First-principles data

Ba3O2 [I41md], (110) surface, 8.2 Å film by HSE06 (remark: doubtful: it includes the strain energy of another functional's geometry) → surface energy per unit area 0.23 J/m²
orthorhombic Au3Mg2SnSr3(010) surface [Amm2, No. 38], 6.7 Å thick by HSE12s (remark: doubtful: it includes the strain energy of another functional's geometry) → surface energy per unit area 0.75 J/m²
orthorhombic Hf2MoN2Ti(010) surface [Amm2, No. 38], 3.7 Å thick by r2SCAN+D3(BJ)-ATM+SOC → surface energy per unit area 2.93 J/m²
Zr5NbC6 [C2/m], (010) surface, 9.8 Å film by r2SCAN+SOC (remark: doubtful: it includes the strain energy of another functional's geometry) → surface energy per unit area 3.31 J/m²
rhombohedral ordered W0.625Mo0.375(10-10) surface [R32, No. 155], 6.1 Å thick by optB88-vdW (remark: doubtful: it includes the strain energy of another functional's geometry) → surface energy per unit area 3.54 J/m²
monoclinic CoScSi2Ti(010) surface [C2/m, No. 12], 3.9 Å thick by PBEsol → surface energy per unit area 2.29 J/m²
tetragonal Au2IrZn5(100) surface [I4/mmm, No. 139], 4.0 Å thick by SOGGA (remark: doubtful: it includes the strain energy of another functional's geometry) → surface energy per unit area 1.31 J/m²
tetragonal ordered GaAs0.8Sb0.2(100) surface [I-4, No. 82], 9.1 Å thick by r2SCAN → surface energy per unit area 0.97 J/m²
tetragonal InKTe2(100) surface [I4/mcm, No. 140], 4.3 Å thick by HSE06 → surface energy per unit area 0.15 J/m²
tetragonal HfO4W(100) surface [P4/nmm, No. 129], 7.1 Å thick by r2SCAN+rVV10 (remark: doubtful: it includes the strain energy of another functional's geometry) → surface energy per unit area 1.45 J/m²
tetragonal chromium monosilicide(101) surface [P4/nmm, No. 129], 10.3 Å thick by LDA (remark: doubtful: it includes the strain energy of another functional's geometry) → surface energy per unit area 3.02 J/m²
monoclinic Br6K2Ru(110) surface [C2/m, No. 12], 11.7 Å thick by PBEsol → surface energy per unit area 0.08 J/m²
CsNaPH [P3m1], (11-20) surface, 20.3 Å film by r2SCAN+D3(BJ) → surface energy per unit area 0.45 J/m²
monoclinic Mo4V(001) surface [C2/m, No. 12], 5.3 Å thick by LDA (remark: doubtful: it includes the strain energy of another functional's geometry) → surface energy per unit area 3.47 J/m²
orthorhombic TiV5(100) surface [Cmmm, No. 65], 4.3 Å thick by LDA (remark: doubtful: it includes the strain energy of another functional's geometry) → surface energy per unit area 2.45 J/m²
MoNi4 [I4/m], (101) surface, 8.9 Å film by HSE06 (remark: doubtful: it includes the strain energy of another functional's geometry) → surface energy per unit area 2.85 J/m²
tetragonal ordered Ba2As0.5P0.5(101) surface [P4/mmm, No. 123], 17.6 Å thick by r2SCAN+D3(BJ) → surface energy per unit area 0.47 J/m²
tetragonal ordered Ba0.5Ca0.5Te2(100) surface [P4/nbm, No. 125], 6.9 Å thick by PET-MAD-S 1.6 (machine-learned potential) → surface energy per unit area 0.40 J/m²
tetragonal Nb2Ru(001) surface [I4/mmm, No. 139], 9.6 Å thick by HSE06 (remark: doubtful: it includes the strain energy of another functional's geometry) → surface energy per unit area 3.60 J/m²
trigonal Ga2LaSi2(10-11) surface [P-3m1, No. 164], 13.0 Å thick by mBEEF (remark: doubtful: it includes the strain energy of another functional's geometry) → surface energy per unit area 0.95 J/m²
orthorhombic GeNiPt5Si2(010) surface [Amm2, No. 38], 17.3 Å thick by BEEF-vdW (remark: doubtful: it includes the strain energy of another functional's geometry) → surface energy per unit area 1.45 J/m²
Ca2Ir2InSn3 [Cm], (010) surface, 8.7 Å film by LDA (remark: doubtful: it includes the strain energy of another functional's geometry) → surface energy per unit area 1.42 J/m²
monoclinic Al2Ga2InSb5(010) surface [Cm, No. 8], 8.8 Å thick by optPBE-vdW (remark: doubtful: it includes the strain energy of another functional's geometry) → surface energy per unit area 0.55 J/m²
CoNi3Cu2 [Pmn21], (100) surface, 7.4 Å film by EAM (force field) → surface energy per unit area 1.94 J/m²
WMo [Cmme], (010) surface, 8.9 Å film by optB88-vdW (remark: doubtful: it includes the strain energy of another functional's geometry) → surface energy per unit area 3.24 J/m²
PdCrO4 [I41md], (110) surface, 6.7 Å film by PET-OMat-S (machine-learned potential) → surface energy per unit area 1.09 J/m²
full-Heusler GaNi2Zr(110) surface, 10.7 Å thick by PBEsol → surface energy per unit area 1.76 J/m²
orthorhombic PdTa4(010) surface [Fmmm, No. 69], 9.0 Å thick by rev-vdW-DF2 (remark: doubtful: it includes the strain energy of another functional's geometry) → surface energy per unit area 2.55 J/m²
tetragonal Bi2Ga(110) surface [I4/mmm, No. 139], 13.2 Å thick by MACE-MPA-0 (machine-learned potential) → surface energy per unit area 0.23 J/m²
orthorhombic InPd2(010) surface [Pnma, No. 62], 10.4 Å thick by PBEsol → surface energy per unit area 1.45 J/m²
monoclinic AuCuPd3(001) surface [C2/c, No. 15], 8.9 Å thick by PBEsol → surface energy per unit area 1.49 J/m²
monoclinic barium tin oxide(010) surface [C2/c, No. 15], 10.4 Å thick by rigid-ion Morse (force field) → surface energy per unit area 1.27 J/m²